Simulation summary

GGA-PBEsol gives N<sub>7</sub>V<sub>3</sub>W<sub>4</sub> (space group P3m1) (uniaxially strained by +0.8% along [0001]) a near-Fermi-level density of states (DOS, window half-width ≈ 0.4 eV) of 0.422 states/eV per atom, an energy relative to the unstrained structure of 1.374 meV per atom and a stress along the uniaxial loading direction (positive for tension) of 5.940 GPa.
r2SCAN+rVV10 gives CoNi<sub>3</sub>Si<sub>8</sub> (space group R-3m) a near-Fermi-level density of states (DOS, window half-width ≈ 0.4 eV) of 0.181 states/eV per atom.
DFT-LDA predicts that Fe3Co3S8 (space group R-3m) (-1.5% biaxial strain in the (0001) plane) has a near-Fermi-level density of states (DOS, window half-width ≈ 0.4 eV) of 0.814 states/eV per atom, a spin polarization near the Fermi level of -25.24 % and a maximum spin magnetic moment on a single atom of 1.335 Bohr magnetons.
r2SCAN+rVV10 predicts that C<sub>2</sub>N<sub>4</sub>Nb<sub>4</sub>TaV (space group Cm) (uniaxially strained by +2% along [100]) has a near-Fermi-level density of states (DOS, window half-width ≈ 0.4 eV) of 0.479 states/eV per atom.